DFT results

Calculations on BaBrLuTe2 [P4/mmm, tetragonal] with LDA (remark: without LO-TO splitting) yield an ω_max(Γ) of 235 cm⁻¹.